Simulation summary

| formula | space group | case | functional | remark | result |
|---|---|---|---|---|---|
| TiNb(001) surface | #129 | 19.3 Å film | DFT-r2SCAN | - | mean density of states in a window of roughly ±0.2 eV centred on EF 1.445 states/eV per atom |
| Mn4FeNi15 | P4/mmm | - | DFT-r2SCAN | - | mean density of states in a window of roughly ±0.4 eV centred on EF 0.560 states/eV per atom; spin polarization near EF -32.86 %; maximum site-projected spin moment 3.635 μ_B |
| thortveitite (Sc2Si2O7) | #12 | Se_Sc, 1 in 8 | MACE-MPA-0+D3(BJ) (machine-learned potential) | - | substitution energy 9.6 eV |
| InAl3As3Sb | Cm | - | HISS | - | calculated lowest direct bandgap 1.862 eV; directionally averaged hole effective mass (harmonic mean) 0.228 m₀ |
| CaYAuSn(110) surface | #216 | 7.8 Å film | DFT (LDA) | doubtful | mean density of states in a window of roughly ±0.2 eV centred on EF 0.405 states/eV per atom |
| GaAl2Sb3(010) surface | #9 | 13.0 Å film | HISS+SOC | - | calculated band gap 1.2 eV |
| Fr3LuF6 | #87 | Lu_i^{×}, 30-atom cell, from the pure elements | N12 | doubtful: it includes the strain energy of another functional's geometry | ΔEf 4.5 eV |
| RuPtNi2Al4 | P4/mmm | Au substituting for Ni (site 1 of 2), 1 in 8 | optB86b-vdW | - | mean density of states in a window of roughly ±0.4 eV centred on EF 0.390 states/eV per atom |